With PBEsol ΔSCF on r2SCAN+rVV10 geometries, we obtain for an F atom (bonded to Si of the surface) of reacted BF3 (split into BF2 (on O) and F (on Si)) on dried amorphous SiO2, with strained, exposed Si and 1.4 free OH per nm² (coverage 0.69 per nm²) (remark: not checked against measurements; one small patch, and a learned potential made the glass; the surface is metastable, as it has a lower form; other products may be lower) a chemical shift ΔE<sub>b</sub> of the fluorine 1s binding energy relative to fluorine bonded to boron in BF<sub>3</sub> vapour of -2.09 eV.
Calculations on the reaction O-H* + Hf(NO3)4 → O-Hf(NO3)3* + HNO3 on amorphous HfO<sub>2</sub> with 6.7 OH/nm² (1.19 nm² cell) with r2SCAN+rVV10 (remark: one patch of a glass that a learned potential made) yield a bond distance of the new Hf-O bond in the final state of 2.05 Å.
Calculations on the etch step (*Si)SiH3 + *Si-H → *Si-*Si + SiH4(g), where the two that stay were already bonded before the step (SiH4 leaving, with a neighbour's H; once the site has reacted with 2 H2) on mono-H-terminated Si(100)-(2×1) (one H bonded to each dimer atom) (1.18 nm² cell) with transition-state theory on rev-vdW-DF2//r2SCAN+rVV10 (remark: r2SCAN+rVV10 missed its lab check on barriers; a lower path may exist) yield a log10(k [s⁻¹]) of the activated step at 25 °C of -18.1, a log10(k [s⁻¹]) of the activated step at 250 °C of -4.6 and a log10(k [s⁻¹]) of the activated step at 600 °C of 2.7.
With DFT (r2SCAN), we obtain for the O–Al complex (O<sub>i</sub>–Al<sub>Ga</sub>) in IGZO (P2/m, #10) (with its cations ordered, in its lowest form at each charge) (remark: the supercell may bias an open shell's anisotropy; not checked against measurements) a lowest eigenvalue of the elastic dipole tensor in charge state +1, with the Fermi level at the VBM (positive for lattice expansion) of 3.3 eV, a middle of the three eigenvalues of the elastic dipole P, charge state q = +1, Fermi level pinned at the VBM, P > 0 for expansion of 6.1 eV and a largest principal value of the elastic dipole tensor in charge state +1 with the Fermi level at the VBM (positive for lattice expansion) of 18.5 eV.
With DFT (r2SCAN), we obtain for the O interstitial (O<sub>i</sub>) in tungsten (Im-3m, #229) (under 1 bar each of H2O and H2, if no compound forms) (remark: this method missed its lab check on heats of solution) a log10 of the equilibrium concentration of dissolved O in atoms per host atom at 100 °C of -44.8, a log10 of the equilibrium concentration of dissolved O in atoms per host atom at 400 °C of -25.6 and a log10 of the equilibrium concentration of dissolved O in atoms per host atom at 800 °C of -16.5.
With LC-ωPBE-D3(BJ)/SMD//B3LYP-D4, we obtain for the Si-C hydrolysis step in acidic wet etching of SiCN (modeled by the Si(NH<sub>2</sub>)<sub>3</sub>-CH<sub>2</sub>SiH<sub>3</sub> cluster) with aqueous H<sub>3</sub>O⁺ (3 further explicit waters, etchant at 1 mol/L, associative path) (remark: this method missed its lab check; the change with temperature is unreliable; probably overstates the barrier, as another protonated group would leave first) a log10 k (Eyring, per bond, k in s⁻¹, 80 °C, 1 M etchant) of -8.9 and a log10 k (Eyring, per bond, k in s⁻¹, 160 °C, 1 M etchant) of -4.9.
With hybrid DFT (HSE06), we obtain for the Ti interstitial (Ti<sub>i</sub>) in beta-silicon nitride (P6<sub>3</sub>/m, #176) (charge +2, spin 1, about S6 symmetry, nucleus: N with 3 Si at 1.77 to 1.78 Å and 1 Ti at 2.39 Å, 2.39 Å from the atom with the most spin, mean of 6 alike) a local p-channel spin population (PAW-sphere projection) of -0.007 electrons.
With RPBE//rev-vdW-DF2, we obtain for CH<sub>3</sub>C(O)<sub>2</sub>CHC(CH<sub>2</sub>)O on Mo(110) (remark: the same calculation in rev-vdW-DF2 missed its lab check) a formation energy relative to CH<sub>4</sub>(g), H<sub>2</sub>O(g) and H<sub>2</sub>(g) of 4.98 eV.
With HISS, we obtain for Hg at the Zr position (HgZr) in monoclinic zirconia (net spin 1 μB at charge -1 and 0 μB at charge -2) (remark: one charge is never the lowest (negative U); such values missed their lab check) an emission FWHM at 0 K for electron capture in charge state -1 of 0.54 eV.
Calculations on a C atom (in CH3O; bonded to 3 H and O) of reacted MeOH (split into CH3O (on Ta) and H (on Ta)) on clean (110) surface of tantalum (coverage 0.81 per nm²) with r2SCAN ΔSCF on r2SCAN+rVV10 geometries (remark: not checked against measurements; other products may be lower) yield a core-level C 1s binding-energy shift (relative to C bonded to 3 H and O in gaseous MeOH, after adding the adsorbate-free surface's work function) of -1.30 eV, an initial-state part of the C 1s shift (relative to C bonded to 3 H and O in gaseous MeOH, after adding the adsorbate-free surface's work function) of 1.61 eV and a final-state (screening) part of the C 1s shift (relative to C bonded to 3 H and O in gaseous MeOH, after adding the adsorbate-free surface's work function) of -2.91 eV.
Calculations on substitutional F at the O site in a-InGaZnO with In:Ga:Zn = 1:4:1 with DD-PBE0 (remark: a learned potential made the glass; not checked against measurements) yield a standard deviation over sites of the reaction energy for filling the O vacancy from ½F<sub>2</sub> (charge 0 when empty, +1 when filled, Fermi level at the CBM) of 0.50 eV and a standard deviation over sites of the reaction energy for filling the O vacancy from ½F<sub>2</sub> (charge +2 when empty, +1 when filled, Fermi level at the CBM) of 0.57 eV.
Calculations on Ta at the Cu Σ11 (113) symmetric tilt GB with [1-10] tilt axis (fcc) (one solute atom per 0.85 nm²) with DFT (r2SCAN) (remark: not checked against measurements) yield a ΔE<sub>seg</sub>,FS from substitutional bulk Cu, solute in as-cleaved position, negative if bound of 0.94 eV.
Calculations on Y<sub>3</sub>Pd<sub>4</sub> (R-3, #148) (r2SCAN structure) with DFT (r2SCAN) yield a Fermi velocity averaged over the Fermi surface of 4.48 ×10⁵ m/s.
With rev-vdW-DF2, we obtain for Rh(cyclo[C(CHCH<sub>3</sub>)CHCHCHCH])(CO)<sub>2</sub>* on the Rh(111) surface (remark: a ligand is bound by another atom than usual; some starts fell apart, so it may be short-lived) a q<sub>ads</sub> (Bader) of -0.52 e, a work function change upon adsorption at one adsorbate per 1.57 nm² of -0.63 eV and a maximum harmonic vibrational wavenumber of the adsorbate of 3098 cm-1.
With r2SCAN+rVV10, we obtain for bis(cyclopentadienyl)ruthenium adsorbed on a full inhibitor layer of aniline (bound by aniline → C6H6N* + ½ H2; 1.9 per nm²) on bare Ru(0001) (1.57 nm² cell) a shortest adsorbate–surface H–Ru distance (H of the adsorbate, Ru of the surface) of 2.79 Å, a z-position of the precursor Ru relative to the top heavy atom of the undisturbed layer of 2.6 Å and a Bader net charge of the adsorbate of -0.05 e.
Calculations on a 5-atom Bi cluster on bare tetragonal W2N(001), of the β-Mo2N type (lowest flat-lying form) with DFT-PBEsol (remark: the surface is metastable, as it has a lower form) yield a smallest Bi-Bi separation within the cluster of 2.97 Å, a d<sub>min</sub> to surface W of 2.88 Å, a total Bader charge of the cluster of -0.55 e, a net spin magnetization of the cluster by Hirshfeld partitioning of 0.0 μ_B and a cluster/support interaction energy with the isolated cluster kept at its adsorbed geometry (positive for attraction) of 16.01 eV.
With DFT (r2SCAN), we obtain for N-doped amorphous In-Zn-O (one N_O, In:Zn = 1:5) (at an O site originally bonded to Zn at 1.95 Å, Zn at 1.96 Å, Zn at 1.96 Å, Zn at 2.01 Å, Fermi level at the conduction band minimum, against ½N2 and ½O2) (remark: a learned potential made the glass; not checked against measurements, and a related check on crystals missed; a single hole may be bound too weakly; one site in one model) a formation energy in charge state 0 of 4.49 eV.
Calculations on NO(ad) → N(ad) + O(ad) on IrSi(011) (Si termination, b < a < c) with harmonic transition-state theory on optB88-vdW//rev-vdW-DF2 (remark: the same calculation in rev-vdW-DF2 missed its lab check on barriers) yield a log10(k<sub>f</sub>/s⁻¹) at 200 °C of 8.8, a log10(k<sub>f</sub>/s⁻¹) at 300 °C of 9.6, a log10(k<sub>f</sub>/s⁻¹) at 400 °C of 10.2 and a log10 of the reverse reaction rate per site in s⁻¹ at unit coverages and 300 °C of 1.3.
With r2SCAN+rVV10, we obtain for cation-deficient wurtzite AlN with 6.25% of cation sites vacant to compensate Si on 18.8% of cation sites (stress-free, one quasi-random Al36Si9N48 cell, lowest unconstrained path found for polarization reversal in 48 formula units) a V<sub>TS</sub> per cation of 20.50 Å3, a lattice parameter ratio c/a of the transition-state structure of 1.617 and a theoretical bandgap (at the transition state) of 3.62 eV.
Calculations on a Zn atom (bonded to 4 O; 2.24 Å from the defect) at interstitial H (charge +1; as a hydroxyl; nearest metals Zn at 2.2 Å, Zn at 2.4 Å, Zn at 2.5 Å, In at 2.6 Å and In at 2.7 Å) in In-Zn-O in the amorphous phase (In:Zn at. ratio 1:1) with DFT (r2SCAN) (remark: not checked against measurements; a learned potential made the glass; includes a lasting rearrangement of the glass; without the cell's charged background, about 0.2 eV higher per unit of positive charge; with the core hole its sign may differ) yield a Zn 1s binding energy shift in the initial-state approximation, relative to the Zn mean in the pristine film of 0.10 eV and an initial-state zinc 1s core-electron binding energy minus that of the same atom without the defect of 0.11 eV.